{"compound": "bond-breaking step that turns adsorbed CH₃NH₂ into adsorbed CH₃NH plus hydrogen adatom on Al/Sc-terminated Al₃Sc(111)", "method": "rev-vdW-DF2", "remark": "not checked against measurements", "ΔE_rxn (species adsorbed separately) [eV]": -0.32}
{"compound": "the reaction HCOO* → HCO* + O* on W(110)", "method": "r2SCAN+rVV10//rev-vdW-DF2", "remark": "not checked against measurements", "ΔE_rxn (species adsorbed separately) [eV]": -1.82}
{"compound": "bare C54 TiSi₂(001) surface", "system": "reaction Hf(NMe2)4 → C8H23HfN4* + H* (by C-H scission; Hf(NMe2)4 = tetrakis(dimethylamido)hafnium) at a full inhibitor layer of butanal (bound by butanal → C4H7O* + H*; 3.8 per nm²), A = 1.57 nm² per cell", "method": "rev-vdW-DF2//r2SCAN+rVV10", "remark": "not checked against measurements; a product has no bond to the surface, and might desorb; the inhibitors move aside, over an unknown barrier; the slab has a lower form", "ΔE_rxn (separated reactants → adsorbed products) [eV]": 0.14}
{"compound": "amorphous Si₃N₄ with 4.3×10¹⁴ cm⁻² NH₂ and 4.3×10¹⁴ cm⁻² NH", "system": "reaction Mo(CO)6 → Mo(CO)5* + CO, A = 1.16 nm² per cell", "method": "rev-vdW-DF2//r2SCAN+rVV10", "remark": "not checked against measurements; its edge-sharing tetrahedra may be unusually reactive; one patch of a glass that a learned potential made; the slab has a lower form", "ΔE_rxn (separated reactants → adsorbed products) [eV]": -0.25, "reaction energy from the separated reactants to the separated products [eV]": 0.04, "ΔE_des (gaseous product) [eV]": 0.29}
{"compound": "elementary step CHCHO* + * → C₂H₂* + O* on Ir(211)", "method": "rev-vdW-DF2", "remark": "not checked against measurements", "ΔE_rxn (species adsorbed separately) [eV]": -0.66}
{"compound": "iPr-amd* + CH₃OH* → HiPr-amd* + CH₃O* on the Co(0001) surface", "system": "HiPr-amd: N,N'-diisopropylacetamidine, iPr-amd: N,N'-diisopropylacetamidinate", "method": "optB88-vdW//rev-vdW-DF2", "remark": "not checked against measurements", "ΔE_rxn (species adsorbed separately) [eV]": -0.40}
{"compound": "HCN(ads) → CH(ads) + N(ads) on hexagonal MoSi₂(101̄1) (Si termination)", "method": "RPBE//rev-vdW-DF2", "remark": "not checked against measurements", "ΔE_rxn (species adsorbed separately) [eV]": 0.04}
{"compound": "SiClF₃_ads → SiF₃_ads + Cl_ads on silicon-terminated tetragonal WSi₂(112)", "method": "optB88-vdW//rev-vdW-DF2", "remark": "not checked against measurements", "ΔE_rxn (species adsorbed separately) [eV]": -1.27}
{"compound": "elementary step (CH₃)₃CNH₂* + * → CH₃C(CH₂)(CH₃)NH₂* + H* on Ni(111)", "method": "r2SCAN+rVV10//rev-vdW-DF2", "remark": "not checked against measurements", "ΔE_rxn (species adsorbed separately) [eV]": 0.03}
{"compound": "amorphous SiO2 with 4.1 OH per nm²", "system": "reaction O-H* + WF6 → O-WF5* + HF, 1.45 nm² cell", "method": "rev-vdW-DF2//r2SCAN+rVV10", "remark": "not checked against measurements; one patch of a glass that a learned potential made; the slab has a lower form", "ΔE_rxn (separated reactants → adsorbed products) [eV]": 0.17, "reaction energy from the separated reactants to the separated products [eV]": 0.19, "ΔE_des (gaseous product) [eV]": 0.02}
{"compound": "amorphous TiO₂ with 4.1 OH/nm²", "system": "reaction O-H* + MoO2Cl2 → O-MoO2Cl* + HCl at a full inhibitor layer of butylphosphonic acid (bound by BuPO3H2 + OH* → PC4H10O3* + H2O; 3.4 per nm²), less one molecule per cell,, A = 1.46 nm² per cell", "method": "rev-vdW-DF2//r2SCAN+rVV10", "remark": "not checked against measurements; one patch of a glass that a learned potential made; the reference layer relaxed to a lower form; the separated products may be too high", "reaction energy from the separated reactants to the separated products [eV]": 1.05}
{"compound": "otherwise clean silicon(001)-2×1, strained by −3.0% in-plane", "system": "reaction H* + H* → H2(g) (recombinative desorption) at neighbouring atoms of two dimers in one row (Si-H and Si-H), A = 2.22 nm² per surface cell", "method": "rev-vdW-DF2//r2SCAN+rVV10", "remark": "not checked against measurements; a state with two lone dangling bonds may have a lower, spin-polarized form", "E_rxn to fully separated products [eV]": 1.35, "reaction energy with products still adsorbed [eV]": 1.27, "desorption energy of the volatile product [eV]": 0.07}
{"compound": "bond-breaking step that turns adsorbed SiH₃Cl into adsorbed SiH₃ plus chlorine adatom on Ni/Si-terminated NiSi(111)", "method": "r2SCAN+rVV10//rev-vdW-DF2", "remark": "not checked against measurements", "ΔE_rxn (species adsorbed separately) [eV]": -1.53}
{"compound": "dissociation of adsorbed SiBrN(CH₃)₂ into adsorbed N(CH₃)₂ and SiBr on the Si-terminated TaSi₂(101̄2) surface", "method": "rev-vdW-DF2", "remark": "not checked against measurements", "ΔE_rxn (species adsorbed separately) [eV]": -0.21}
{"compound": "bare Ru(0001) slab", "system": "reaction Ru(chd)(CO)3 → Ru(chd)(CO)3* (between the inhibitors; Ru(chd)(CO)3 = tricarbonyl(1,3-cyclohexadiene)ruthenium) at a full inhibitor layer of bis(dimethylamino)dimethylsilane (bound by SiMe2(NMe2)2 → SiC6H17N2* + ½ H2; 1.9 per nm²), A = 1.57 nm² per cell", "method": "rev-vdW-DF2//r2SCAN+rVV10", "remark": "not checked against measurements; the inhibitors move aside, over an unknown barrier", "ΔE_rxn (separated reactants → adsorbed products) [eV]": -1.37}
{"compound": "the reaction CH2N* → CH2* + N* on Si-terminated CoSi2(111)", "method": "r2SCAN+rVV10//rev-vdW-DF2", "remark": "not checked against measurements; the surface itself rearranges", "ΔE_rxn (species adsorbed separately) [eV]": 0.61}